DFT-HSE06 gives neutral Sb_Al (site 2 of 6) in Al6 As2 P3 Sb1 (space group Cm) (calculated in a cell of 72 atoms) a calculated widest DOS gap near the Fermi level E_F of 0.626 eV and a calculated energy gap between occupied and unoccupied states of 0.626 eV.
DFT-HSE06 predicts that Mg1 Rh3 Y2 (space group P-3m1) (remark: doubtful: it includes the strain energy of another functional's geometry) has a formation energy per atom of -0.94 eV atom⁻¹.
rVV10 predicts that neutral v_Pt (next to 3 Se and 3 Te) in ordered PtSe1.5Te0.5 (space group P1) (36-atom supercell, elemental reference states) has a defect formation energy of 2.03 eV.
DFT-HSE06 gives Ag_W in beta-tungsten monoboride (space group Cmcm) (1-in-14 replacement) a D(E) averaged from about 0.4 eV below to about 0.4 eV above E_F of 0.290 states/eV per atom.
DFT-r2SCAN predicts that Co3 Cu4 Hf4 Ir1 Sc4 (space group P-43m) (remark: doubtful: it includes the strain energy of another functional's geometry) has a formation energy per atom of -0.35 eV atom⁻¹.
DFT-PBEsol gives a neutral Rh-on-Sn antisite (4-fold site) in SrRh2Sn2 (space group P4/nmm) (30-atom cell) a D(E) averaged from about 0.4 eV below to about 0.4 eV above E_F of 0.592 states/eV per atom.
DFT-PBEsol gives Co5 Ta1 V2 (space group Cmmm) a D(E) averaged from about 0.4 eV below to about 0.4 eV above E_F of 1.107 states/eV per atom and an excess enthalpy over a mechanical mixture of Cmmm V3Co5 and Cmmm Ta3Co5 of 36.85 meV atom⁻¹.
DFT (LDA) predicts that neutral Fe_Pb in Fe1 O6 Pb1 Sr2 (space group P21/c) (calculated in a cell of 40 atoms) (remark: not the ground state) has a D(E) averaged from about 0.4 eV below to about 0.4 eV above E_F of 0.229 states/eV per atom, a near-E_F spin polarization of -25.06 %, a net spin magnetisation per cell of 18.79 μ_B and a largest local magnetic moment (spin contribution) of 3.007 μ_B.
DFT-HSE06 predicts that Ti_In (site 3 of 4) in In4 N8 Sc1 Y3 (space group Cm) (1-in-8 replacement) has a calculated widest DOS gap near the Fermi level E_F of 1.865 eV and a calculated energy gap between occupied and unoccupied states of 0.000 eV.
DFT-r2SCAN gives InAu3Sn (space group Pmmn) a D(E) averaged from about 0.4 eV below to about 0.4 eV above E_F of 0.361 states/eV per atom.
optB88-vdW gives a Ga1 Nb1 Zn1(100) slab (space group P4/nmm) (5.5 Å thick layer) a WF of 4.25 eV.
DFT-PBEsol gives As8 Au3 Ni1 (space group R-3) a bulk elastic modulus of 113 GPa.
DFT-PBEsol gives a neutral C interstitial in TiIrGe (space group Pnma) (24-atom cell, from the pure elements) a defect formation energy of 1.49 eV.
PET-OMat-S (machine-learned potential) predicts that Co1 Cu2 Ni3 (space group P3m1) (remark: without LO-TO splitting) has an ω_max(Γ) of 289 1/cm.
r2SCAN+SOC gives a vanadium-for-Ta substitution (site 2 of 3) in C7 Nb2 Ta5 (space group R-3m) (doped with 20% vanadium) a D(E) averaged from about 0.4 eV below to about 0.4 eV above E_F of 0.351 states/eV per atom.
DFT (LDA) gives a (110) surface slab of Au1 Mg1 Sr2 (approximately 8 Å thick, indexed in the ordered unit cell, with Pt on the outermost Au sites) (remark: doubtful) a D(E) averaged from about 0.2 eV below to about 0.2 eV above E_F of 0.713 states/eV per atom.
SG4 predicts that Ag1 Al3 Cu1 (space group I4mm) (remark: doubtful) has a D(E) averaged from about 0.4 eV below to about 0.4 eV above E_F of 0.339 states/eV per atom.
DFT-HSE06 predicts that P_O (site 1 of 4) in strontium orthogermanate (Sr2GeO4) (space group P21/c) (1-in-16 replacement) has a substitutional energy of 5.63 eV.
SOGGA predicts that Au1 Ir1 V6 (space group Pm-3) has a formation energy per atom of -0.30 eV atom⁻¹.
DFT-PBEsol gives In1 Na4 Rh3 Se8 (space group R-3m) a hole effective mass m_h* harmonically averaged over directions of 0.681 m0, a shear modulus (VRH average) of 27.30 GPa, a VRH Young's modulus of 69.88 GPa, an elastic constant C11 of 118.2 GPa, an elastic constant C12 of 38.32 GPa and an elastic constant C13 of 31.57 GPa.
PET-OMat-S (machine-learned potential) gives Ga6 Hf3 Ir2 Zr1 (space group R3m) a volume per atom of 16.9 Å3/atom.
DFT-HSE06 gives Sr2SnF8 (space group C2/m) a calculated widest DOS gap near the Fermi level E_F of 6.928 eV and a calculated energy gap between occupied and unoccupied states of 6.928 eV.
DFT-PBEsol predicts that O_F in F2 Hg3 S2 (space group I213) (doped with 25% oxygen) has a net spin magnetisation per cell of 1 μ_B and a largest local magnetic moment (spin contribution) of 0.504 μ_B.
DFT-r2SCAN predicts that Co1 Cu4 In6 Ir1 (space group C2/m) has a calculated VBM–CBM gap of 0.00 eV.